Crystal, Space group, System, Functional, Remark, Formation enthalpy [eV]
Mg15Sb, P-6m2, "neutral Sb-on-Mg antisite (site 2 of 5), 48-atom cell, Sb-rich", DFT-HSE06, doubtful: it includes the strain energy of another functional's geometry, -0.47
ScAsS, #129, "neutral missing S atom, 48-atom cell, chemical potentials of the pure elements", DFT-PBEsol, doubtful, 3.41
In4Ga3Sb7, I-4m2, "neutral Ga interstitial, 28-atom cell, from the pure elements", DFT-HSE06, doubtful: it includes the strain energy of another functional's geometry, 1.95
HfTi5C3, C2/m, "neutral C vacancy (site 1 of 4), 36-atom cell, from the pure elements", DFT-PBEsol, -, 2.39